amorphous HfO2 with 6.7 OH per nm², recoil ejection of Hf(OH) from the surface, kick along the outward normal to the group Hf(OH) as a whole, which has 6 Hf-O bonds to the surface and whose Hf lies 2.22 Å below the highest atom, 1.19 nm² cell at 0 K, one trajectory after a recoil of 14.71 eV, the departing fragment being the kicked atoms with any ligands that hung on them, less any that have broken away
functional: r²SCAN molecular dynamics
remark: may be off, as the trajectory didn't conserve energy well; a learned potential made the glass
Δz(t = 14.8 fs) of the outgoing fragment: 0.55 Å
Δz(t = 28.3 fs) of the outgoing fragment: 1.00 Å
Δz(t = 46.3 fs) of the outgoing fragment: 1.53 Å
Δz(t = 64.3 fs) of the outgoing fragment: 2.01 Å
Δz(t = 85.3 fs) of the outgoing fragment: 2.53 Å
Δz(t = 112.3 fs) of the outgoing fragment: 3.02 Å

gaseous GeO(OH)2, name: dihydroxooxogermanium
functional: binary-encounter-Bethe (BEB) theory on Hartree-Fock orbitals with an ωB97M-V threshold
remark: this method missed its lab check
total electron-impact ionization cross section at the peak: 7.77 Å²